When Tl_In (next to 2 As and 2 Te) in tetragonal In₃AgAs₂Te₂ (No. 115) (substituted fraction x = 1/12) is calculated with HSE06, the theoretical largest gap near EF is 0.376 eV and the theoretical highest occupied to lowest unoccupied eigenvalue gap is 0.376 eV.